First-principles data

formula, system, functional, energy in PBEsol above the mixture of its competing phases [meV per atom]
half-Heusler ScPtSb, compare: mixture, PBEsol against the same mixture, -235